Simulation summary

At the rev-vdW-DF2 level, SrCa2Cu3O6 (C2/m) (remark: doubtful: it includes the strain energy of another functional's geometry) shows an E_form of -1.96 eV atom⁻¹.
According to MACE-MPA-0 (machine-learned potential), In6Ga2As4Sb3P (Fmm2) has an E_form of -0.19 eV atom⁻¹.
According to SevenNet-0 (machine-learned potential), Rb2LiCdF6 (Fm-3m) has an E_form of -2.35 eV atom⁻¹.
According to r²SCAN+D3(BJ)-ATM, SrRhZn (Pnma) has an E_form of -0.36 eV atom⁻¹.
At the r²SCAN level, BaAl4O7 (C2/c) shows an E_form of -3.31 eV atom⁻¹.
At the r²SCAN+D3(BJ) level, a two-dimensional structure of NbSn2S6 (#12) (1-layer) shows an E_form of -0.68 eV atom⁻¹.
According to PET-OMat-S (machine-learned potential), NiSi (#59) has an E_form of -0.45 eV atom⁻¹. As measured, NiSi (Pnma) has a formation enthalpy of -20.5 kcal/mol (298 K).
At the SevenNet-l3i5 (machine-learned potential) level, Sr2GeO4 (#11) shows an E_form of -2.46 eV atom⁻¹.
According to PET-OMat-S (machine-learned potential), HfMn2P2 (#139) has an E_form of -0.82 eV atom⁻¹.
At the r²SCAN level, HfNb3Mo2N6 (#156) shows an E_form of -1.00 eV atom⁻¹.
At the r²SCAN level, Z-phase TaCrN shows an E_form of -0.81 eV atom⁻¹.
At the r²SCAN-L level, Hf6PdSb (#200) shows an E_form of -0.24 eV atom⁻¹.
According to MACE-MPA-0 (machine-learned potential), TiAg2Al (P4/mmm) has an E_form of -0.03 eV atom⁻¹.
At the PET-OMat-S (machine-learned potential) level, FeCo3B4 (Cm) shows an E_form of -0.36 eV atom⁻¹.
At the r²SCAN+D3(BJ) level, a two-dimensional structure of Hf3TiSe8 (#166) (1-layer) shows an E_form of -1.40 eV atom⁻¹.
At the r²SCAN+D3(BJ) level, MgHg3ZnTe5 (#160) (remark: doubtful: it includes the strain energy of another functional's geometry) shows an E_form of -0.40 eV atom⁻¹.
According to PET-OMat-S (machine-learned potential), Mn3Ni (#194) has an E_form of -0.08 eV atom⁻¹.
At the GGA-PBEsol level, Pt5PdZn4 (P4/mmm) shows an E_form of -0.46 eV atom⁻¹.
At the HSE level, Rb2NbO3F (#107) shows an E_form of -2.61 eV atom⁻¹.
According to HSE, Hf3Zr2Ti2N7 (#12) (remark: doubtful: it includes the strain energy of another functional's geometry) has an E_form of -1.77 eV atom⁻¹.
According to TM, InGeTe3 (#148) (remark: doubtful: it includes the strain energy of another functional's geometry) has an E_form of -0.22 eV atom⁻¹.
According to PET-OMat-S (machine-learned potential), Mn6Co5Ge (#65) has an E_form of -0.09 eV atom⁻¹.
According to MS0, YPt2B2C (#139) (remark: doubtful: it includes the strain energy of another functional's geometry) has an E_form of -0.68 eV atom⁻¹.
According to MS-PBEl, Li3Al2GaO6 (#8) has an E_form of -2.25 eV atom⁻¹.
At the r²SCAN level, Li2Si3GeAs6 (#1) shows an E_form of -0.25 eV atom⁻¹.
At the r²SCAN+D3(BJ)-ATM+SOC level, a two-dimensional structure of Hf2TaSe3Te3 (#8) (1-layer) (remark: doubtful: it includes the strain energy of another functional's geometry) shows an E_form of -0.95 eV atom⁻¹.
At the MACE-MPA-0 (machine-learned potential) level, Sc5Fe (#12) shows an E_form of -0.02 eV atom⁻¹.
At the PET-OMAD-S (machine-learned potential) level, Ti3Nb3Ge2Si (P-62m) shows an E_form of -0.67 eV atom⁻¹.
According to GGA-PBEsol, RhCu (I41/amd) has an E_form of 0.09 eV atom⁻¹.
According to HSE, In3Al3GaP2As5 (#8) has an E_form of -0.48 eV atom⁻¹.
At the GGA-PBEsol level, TiPd2In (Fm-3m) shows an E_form of -0.60 eV atom⁻¹.
According to OFR2, Sn4SiGe3 (P3m1) (remark: doubtful: it includes the strain energy of another functional's geometry) has an E_form of 0.05 eV atom⁻¹.